First-principles data

* the gas-phase protolysis CoCp2 + HCl → CoCpCl + CpH: transition-state theory with Eckart tunneling on ωB97M-V//ωB97X-D3(BJ) (remark: this method missed its lab check on rates; a lower saddle may exist; needs a change of spin, so may be far slower; a path in another spin may be far faster) log10 of the reaction probability per collision (100 °C, doublet path, high-pressure limit) -18.7, log10 of the reaction probability per collision (200 °C, doublet path, high-pressure limit) -15.5, log10 of the reaction probability per collision (300 °C, doublet path, high-pressure limit) -13.5, log10 of the reaction probability per collision (400 °C, doublet path, high-pressure limit) -12.1
* gas-phase reaction Rh(acac)(C2H4)2 + H2 → RhH(C2H4)2 + Hacac, acac: acetylacetonato: ωB97M(2)//PBE0-D3(BJ) (remark: not checked against measurements; the saddle lies below the separated products; oxidative addition wasn't searched) activation enthalpy at 298 K (one step, from separated reactants) 126.9 kJ/mol
* post-reactive complex for TaF5 + SiH2Cl2 → TaClF4 + SiH2ClF (ligand exchange, gas phase), singlet: ωB97X-D3(BJ) Ta-F distance (bond that the reaction breaks) 2.29 Å, Ta-F Mayer bond order (bond that the reaction breaks) 0.22, Si-Cl distance (bond that the reaction breaks) 3.21 Å, Si-Cl Mayer bond order (bond that the reaction breaks) 0.06, Ta-Cl distance (bond that the reaction forms) 2.35 Å, Ta-Cl Mayer bond order (bond that the reaction forms) 1.01
* SiH2/Si(100)-(2×1) with OH and H on opposite ends of each dimer and every OH on the same side of the row, coverage 0.85 per nm², intact: r²SCAN+rVV10 (remark: at best metastable, as a reacted form is lower in r2SCAN+rVV10) deformation energy of the surface 0.25 eV, deformation energy of the adsorbate 0.04 eV, interaction energy of the deformed adsorbate and surface -1.86 eV, nonlocal dispersion term of the adsorption energy -0.14 eV, zero-point energy change on adsorption 0.14 eV, highest harmonic wavenumber of the adsorbate 2086 cm-1
* an extra Sb atom in organosilicate glass (SiCOH) with one methyl group to each Si, charge -1, Fermi level at mid-gap, mean over cells' lowest sites: HSE06 on r²SCAN geometries (remark: not checked against measurements; the glass is a bond-switching model) solution energy (against a free Sb atom) 1.44 eV
* SiCl3OH* → SiCl2OH* + Cl* on the Si-terminated tetragonal WSi2(112) surface: r²SCAN+rVV10//rev-vdW-DF2 (remark: the same calculation in rev-vdW-DF2 missed its lab check) activation barrier from the adsorbed reactant 0.74 eV, energy of the transition state relative to the gas-phase reactant 0.15 eV
* pair of neutral Cr and Ir atoms in vacuum, lowest electronic state found, head-on collision, by centre-of-mass energy: scalar-relativistic Hartree-Fock (remark: not checked against measurements) distance of closest approach (at 300 eV) 0.853 Å, distance of closest approach (at 1000 eV) 0.641 Å, distance of closest approach (at 3000 eV) 0.4612 Å
* W(110) (clean surface), reaction Ru(acac)2(CO)2 → C12H13O6Ru* + H* (by C-H scission; Ru(acac)2(CO)2 = bis(acetylacetonato)dicarbonylruthenium), 1.48 nm² cell, gas at 10 Pa: transition-state theory on r²SCAN+rVV10 (remark: this method missed its lab check on sticking probabilities; a lower path may exist) log10 of the reverse rate constant in s⁻¹ (250 °C) 3.7, log10 of the reaction probability per collision (250 °C) 0.0
* reaction AlH(hfac)* → Al(hfac)* + H* on Rh(111), hfac: hexafluoroacetylacetonate: harmonic transition-state theory on rev-vdW-DF2 (remark: this method missed its lab check on barriers) log10 of the forward rate constant in s⁻¹ (200 °C) 12.7, log10 of the forward rate constant in s⁻¹ (300 °C) 12.8, log10 of the forward rate constant in s⁻¹ (400 °C) 13.0, log10 of the backward rate constant in s⁻¹ (300 °C, per site at unit coverages) 12.6
* organosilica glass (SiCOH) with Si:CH3 = 3:1 (model composition Si30C10O55H30), one Kr atom, at one cell's lowest site, centred 2.62 Å from the nearest atom of the undisturbed glass, closest contact Kr to H 2.92 Å, at rest: r²SCAN+rVV10 (remark: the glass is a bond-switching model) harmonic wavenumber of the guest with the glass held still (highest mode) 60 cm-1, harmonic wavenumber of the guest with the glass held still (2nd highest mode) 40 cm-1, harmonic wavenumber of the guest with the glass held still (3rd highest mode) 20 cm-1
* In-Ga-Zn oxide (amorphous, 4:2:3 metal atomic ratio), O atom (bonded to 4 Zn; 3.96 Å from the defect) at interstitial H (charge +1; as a hydroxyl; nearest metals Zn at 2.2 Å, Zn at 2.6 Å, In at 2.6 Å, In at 2.7 Å and In at 2.8 Å): r²SCAN (remark: such values missed their lab check; a learned potential made the glass) quadrupole coupling C_Q of ¹⁷O -1.86 MHz, field-gradient asymmetry η 0.63
* Ge(100)-(2×1), with one Cl on each dimer atom, etch step (*Ge)2(*GeCl)GeCl + H(g) → (*Ge)2GeHCl + *GeCl• (H• breaking the Ge-Ge dimer bond), 1.28 nm² cell: r²SCAN+rVV10 (remark: not checked against measurements; the radical is already chemically bound) adsorption energy before reaction (negative if bound) -0.54 eV